Calculated properties

Cu3Ag3Sn2 in No. 6
functional: PBEsol
ΔHf: 0.1 eV/atom

GeO2 in No. 137
functional: r2SCAN+rVV10
remark: doubtful: it includes the strain energy of another functional's geometry
ΔHf: -1.7 eV/atom
expt.: GeO2 (phase not stated): formation enthalpy = -536.8 kJ/mol (298 K)

CoAgSn2 in No. 164
functional: PBE
ΔHf: 0.1 eV/atom

ordered Sn0.4375Ge0.1875Si0.375 in No. 6
functional: PBEsol
ΔHf: 0.2 eV/atom

RuNiSi2 in No. 31
functional: SevenNet-0 (machine-learned potential)
ΔHf: -0.6 eV/atom

TaNbO5 in No. 107
functional: r2SCAN+rVV10
remark: doubtful: it includes the strain energy of another functional's geometry
ΔHf: -2.7 eV/atom

SrSnBr2I2 in No. 160
functional: LDA
remark: doubtful: it includes the strain energy of another functional's geometry
ΔHf: -1.6 eV/atom

ordered Ga0.5Al0.5Sb0.25As0.75 in No. 160
functional: PBE
ΔHf: -0.3 eV/atom